Calculated properties

MACE-MPA-0 (machine-learned potential) run on triclinic ordered Sn0.5Si3Ge2.5C (P1), substitutional As impurity at the Ge site (As_{Ge}) (site 1 of 5), site fraction 1/10 (remark: doubtful: it relaxed to a cell whose proportions differ from the given one's by over 8%) finished: energy of substitution = -0.09 eV